DFT results

According to r2SCAN+rVV10, the reaction O-Si(nPr)(OMe)2* + H2O → O-Si(OH)(OMe)2* + C3H8 (co-reactant's ligand exchange; following O-H* + Si(nPr)(OMe)3 → O-Si(nPr)(OMe)2* + MeOH; the grafted Si is bonded to one O of the surface) on α-cristobalite SiO2(101) with 4.9 single silanols per nm² (1.63 nm² cell) (remark: not checked against measurements) has an adsorption energy before reaction (negative if bound) of -0.63 eV, a reaction energy (from the separated reactants to the separated products) of -1.07 eV, a reaction energy (from the separated reactants to the separated products, at the best site found) of -1.15 eV, a reaction energy (from the separated reactants to the adsorbed products, before desorption) of -1.40 eV and a desorption energy of the gaseous product of 0.33 eV.
According to HSE06-D3(BJ)//r2SCAN+rVV10, the reaction C2H2(g) → C2H2* (addition to dangling bonds; one C atom bonds to each site) at two neighbouring atoms of a step's edge (bare Si and bare Si) on otherwise H-covered Si(001)-2×1 with unrebonded SB steps (4.73 nm² cell) (remark: not checked against measurements; one of the step's bonds has already formed) has an adsorption energy before reaction (negative if bound) of -0.99 eV.